Task: estimate the PBEsol result for In at a substitutional site (In_Co) in hcp cobalt.
Answer: local moment on the solute -0.1 μB and change in the total moment from the defect -3.2 μB

Q: What does r²SCAN give for Cr on Ru's site next to a vacancy of Ru in hcp Ru (P63/mmc) (in the lowest form on its migration path)?
A: The local moment on the solute is 1.9 μB and the change in the total moment from the defect is 0.5 μB.